DFT results

crystal  space group  method  average nearest-neighbor distance for selenium atoms [angstrom]  average nearest-neighbor distance for sulfur atoms [angstrom]
SbSeS  Cm  HSE06+D3  2.390  2.329